1. 1T-SnSe2 (P-3m1), +2% biaxial strain in the (0001) plane, other dimensions held: PBE+D3(BJ) computed smallest direct gap 0.499 eV [experiment: unstrained SnSe2 (CdI2 type, P-3m1): smallest direct gap 1.97 eV (single crystal, 77 K, allowed direct transitions, optical absorption edge)]
2. In₂PSb (P4̄m2): DFT (r2SCAN) computed smallest direct gap 0.179 eV
3. GaCdInO₄ (R3m), under 7.5 GPa pressure: DFT (PBE) computed smallest direct gap 0.907 eV
4. Ga₅P₃As₂ (I4̄m2): mBJ computed smallest direct gap 1.996 eV [experiment: GaP0.6As0.4 (alloy, F-43m): smallest direct gap 2.16 eV (polycrystal, 1e+17 carriers per cm³, 300 K, electroreflectance)]